(011)-oriented monoclinic strontium zinc tungstate surface | r²SCAN (remark: perhaps lowered by a distortion) | surface formation energy: 1.1 J/m²
(212)-oriented BaCu₄O₄ surface (space group P4/nbm) | r²SCAN | surface formation energy: 0.6 J/m²
(110)-oriented La₆Pd₁₆In₇ surface (space group Fm-3m) | r²SCAN | surface formation energy: 1.0 J/m²
(111)-oriented Co₃Si₇ surface (space group Im-3m), no spin | r²SCAN | surface formation energy: 1.5 J/m²
(10-11)-oriented Ba₂Pd₉Hg surface (space group P-6m2) | r2SCAN+rVV10 | surface formation energy: 1.4 J/m²
CdIn3GeN5 (space group C2221), (510) surface | r²SCAN | surface formation energy: 1.6 J/m²
(130)-oriented La₂IrTa₃O₁₂ surface (space group P2₁) | r²SCAN (remark: may be polar) | surface formation energy: 1.3 J/m²
(0001)-oriented Lu₆WO₁₂ surface (space group R-3) | r²SCAN | surface formation energy: 0.9 J/m²
Cs6Pb5InBr18 (space group P-1), (011) surface | r2SCAN+rVV10 | surface formation energy: 0.2 J/m²
YZr2O5Cl (space group P21/c), (100) surface | r2SCAN+rVV10 | surface formation energy: 0.2 J/m²
(21-30)-oriented Rh₃Sn₂B surface (space group P6/mmm) | PBEsol | surface formation energy: 1.6 J/m²
(001)-oriented K₂TlIn₃O₆ surface (space group C2/m) | r²SCAN (remark: may be polar) | surface formation energy: 1.7 J/m²
(25-70)-oriented thallium(I) phosphate surface (space group P6₃) | r2SCAN+rVV10 | surface formation energy: 0.3 J/m²
(110)-oriented Ir₆ZnGa₄Al surface (space group P4mm) | r²SCAN | surface formation energy: 1.7 J/m²
(211)-oriented Ni₂ZnGa surface (space group Fm-3m), no spin | r²SCAN | surface formation energy: 1.8 J/m²
(120)-oriented ordered Cd₀.₅Zn₀.₅O surface (space group Pmc2₁) | r²SCAN | surface formation energy: 1.0 J/m²